Calculated properties

## cluster of 5 Rh atoms on a MoSe2 monolayer, minimum-energy configuration found, non-reacted with the surface
r2SCAN+rVV10 results
remark: this method missed its lab check; rests on an intact structure that is metastable against reacting with the surface
energy to split into supported clusters of 3 and 2 atoms: 2.21 eV

## Ni_5 adsorbed on pristine β-Mo2N(001), minimum-energy configuration found, non-reacted with the surface
RPBE results
remark: the same calculation in r2SCAN+rVV10 missed its lab check; rests on an intact structure that is metastable against reacting with the surface; the flat form isn't level
energy to split into supported clusters of 3 and 2 atoms: 0.59 eV

## Ir_5 adsorbed on F-covered α-cristobalite SiO2(101) (4.9 F/nm²), minimum-energy configuration found, non-reacted with the surface
rev-vdW-DF2 results
remark: the same calculation in r2SCAN+rVV10 missed its lab check; rests on an intact structure that is metastable against reacting with the surface
energy to split into supported clusters of 3 and 2 atoms: 5.12 eV

## a 5-atom Mo cluster on monolayer MoTe2, lowest form found, unreacted with the surface
r2SCAN+rVV10 results
remark: this method missed its lab check; rests on an intact structure that is metastable against reacting with the surface
energy to split into supported clusters of 3 and 2 atoms: 4.04 eV

## Mo_5 on bare CoSi2(111) terminated by a Si-Co-Si trilayer, minimum-energy configuration found, non-reacted with the surface
r2SCAN+rVV10 results
remark: this method missed its lab check; a much lower form may have been missed; a larger cell may hold a lower, longer shape; rests on an intact structure that is metastable against reacting with the surface
energy to split into supported clusters of 3 and 2 atoms: 1.42 eV

## a 5-atom W cluster on TiN(111), with a full layer of O in the places of the next N, lowest form found, unreacted with the surface
RPBE results
remark: the same calculation in r2SCAN+rVV10 missed its lab check; rests on an intact structure that is metastable against reacting with the surface; an idealized termination
energy to split into supported clusters of 3 and 2 atoms: 4.21 eV

## Au 5-mer on clean Si(100) reconstructed p(2×2) with buckled dimers, minimum-energy configuration found, non-reacted with the surface
r2SCAN+rVV10 results
remark: this method missed its lab check; rests on an intact structure that is metastable against reacting with the surface
energy to split into supported clusters of 3 and 2 atoms: 0.23 eV

## cluster of 5 Ru atoms on a MoS2 monolayer, minimum-energy configuration found, non-reacted with the surface
rev-vdW-DF2 results
remark: the same calculation in r2SCAN+rVV10 missed its lab check; rests on an intact structure that is metastable against reacting with the surface
energy to split into supported clusters of 3 and 2 atoms: 2.46 eV